Computed values

* SiO2 (amorphous, dried, strained exposed Si, 1.4 free OH/nm²), reaction O-H* + PCl3 → O-PCl2* + HCl, in-plane cell area 1.45 nm²: r2SCAN+rVV10 (remark: one patch of a glass that a learned potential made; the slab has a lower form) q_Bader of the reacting O atom at the transition state -1.41 e, q_Bader of the reacting H atom at the transition state 0.64 e, q_Bader of the reacting P atom at the transition state 1.48 e, q_Bader of the reacting Cl atom at the transition state -0.53 e